Compound	Space group	System	Theory	Result
AuZnGe	No. 216	-	AM05	energy of formation -0.1 eV/atom
Pt3GeSi2	No. 21	on the lattice of Pt3PdSi2	OFR2	density of states within about 0.2 eV of the Fermi level 0.338 states/eV per atom